Experimentally, SeO2 (P42/mbc) has a refractive index of 1.76 (at 589 nm). G0W0+BSE gives SeO2 (space group P42/mbc) a binding energy of the lowest zero-momentum exciton of 1.019 eV, a first bright exciton energy E_X of 4.928 eV and a n_BSE(589 nm) of 2.088.
HSE06+BSE predicts that RbKH₂ (rubidium potassium hydride) (space group R3m, no. 160) has a binding energy of the lowest zero-momentum exciton of 0.976 eV, a first bright exciton energy E_X of 3.253 eV and a n_BSE(589 nm) of 2.018.
HSE06+BSE gives CaSiTeO₆ (space group P312, no. 149) a binding energy of the lowest zero-momentum exciton of 1.557 eV, a first bright exciton energy E_X of 4.452 eV and a n_BSE(589 nm) of 1.858.
HSE06+BSE predicts that LuSi₂TaO₈ (space group I4̄, no. 82) (remark: doubtful) has a binding energy of the lowest zero-momentum exciton of 0.945 eV, a first bright exciton energy E_X of 4.222 eV and a n_BSE(589 nm) of 2.145.
HSE06+BSE gives magnesium cyanamide (space group P6₃/mmc, no. 194) a binding energy of the lowest zero-momentum exciton of 1.197 eV and a n_BSE(589 nm) of 1.893.
HSE06+BSE predicts that Si₃CO₈ (space group C2, no. 5) has a binding energy of the lowest zero-momentum exciton of 1.547 eV, a first bright exciton energy E_X of 6.635 eV and a n_BSE(589 nm) of 1.575.
HSE06+BSE gives Ba₂MgF₆ (barium magnesium fluoride) (space group I4/mmm, no. 139) a binding energy of the lowest zero-momentum exciton of 1.208 eV and a n_BSE(589 nm) of 1.611.
HSE06+BSE predicts that cubic zinc peroxide (+2% biaxial strain parallel to (001)) has a binding energy of the lowest zero-momentum exciton of 1.000 eV, a first bright exciton energy E_X of 3.516 eV and a n_BSE(589 nm) of 1.911.